First-principles data

Within GGA-PBEsol, Pb$_{3}$HfZrNbO$_{9}$ (space group P3m1, no. 156) (remark: doubtful) is found to have a D(E) averaged from about 0.4 eV below to about 0.4 eV above E$_{F}$ of 0.266 states/eV per atom.
Within WC, Sn (space group Imma, no. 74) is found to have a D(E) averaged from about 0.4 eV below to about 0.4 eV above E$_{F}$ of 0.518 states/eV per atom.
Within GGA-PBE, Pb$_{6}$O (space group P-31c, no. 163) (-2% biaxial strain in the (0001) plane) is found to have a D(E) averaged from about 0.4 eV below to about 0.4 eV above E$_{F}$ of 0.452 states/eV per atom and an average in-plane stress (tensile positive) of -0.889 GPa.
Within rev-vdW-DF2, beta-pyrochlore CsOs$_{2}$O$_{6}$ (at 12 GPa) is found to have a D(E) averaged from about 0.4 eV below to about 0.4 eV above E$_{F}$ of 0.557 states/eV per atom.
Ti$_{3}$Nb$_{3}$Al$_{2}$C$_{4}$ (space group P3m1, no. 156) (+2% uniaxial strain along [11-20]) was studied in LDA, where its D(E) averaged from about 0.4 eV below to about 0.4 eV above E$_{F}$ equals 0.328 states/eV per atom.
Within GGA-PBEsol, Sr$_{2}$CrO$_{4}$ (space group Fmmm, no. 69) (remark: not the ground state; doubtful: it relaxed to a cell whose proportions differ from the given one's by over 8%) is found to have a D(E) averaged from about 0.4 eV below to about 0.4 eV above E$_{F}$ of 0.524 states/eV per atom and a max. atomic spin moment m$_{s}$ of 1.652 μ_B.
W$_{2}$MoReS$_{8}$ (space group P-6m2, no. 187) was studied in optB88-vdW, where its D(E) averaged from about 0.4 eV below to about 0.4 eV above E$_{F}$ equals 0.282 states/eV per atom.
Within GGA-PBE, MgPbPt6O8 (space group Pm-3) (remark: doubtful) is found to have a D(E) averaged from about 0.4 eV below to about 0.4 eV above E$_{F}$ of 0.251 states/eV per atom.
W3ReS4Se4 (space group #156) was studied in GFN1-xTB (tight binding) (remark: doubtful: it relaxed to a cell whose proportions differ from the given one's by over 8%), where its D(E) averaged from about 0.4 eV below to about 0.4 eV above E$_{F}$ equals 0.246 states/eV per atom.
Within GGA-PBEsol, KSrHfBiO$_{6}$ (space group P4/nmm, no. 129) (remark: doubtful) is found to have a D(E) averaged from about 0.4 eV below to about 0.4 eV above E$_{F}$ of 0.092 states/eV per atom.
Within r²SCAN, RuPtIr4Si6 (space group #121) is found to have a D(E) averaged from about 0.4 eV below to about 0.4 eV above E$_{F}$ of 0.490 states/eV per atom.
Within GGA-PBE, Fe$_{3}$CoPt$_{4}$Ni$_{4}$ (space group Pmm2, no. 25) (+2% uniaxial strain along [100], other dimensions held) is found to have a D(E) averaged from about 0.4 eV below to about 0.4 eV above E$_{F}$ of 0.951 states/eV per atom, a spin polarisation near the Fermi level of -53.98 %, a max. atomic spin moment m$_{s}$ of 3.106 μ_B, a strain energy per atom of 4.389 meV atom⁻¹ and a uniaxial stress (tension positive) of 5.472 GPa.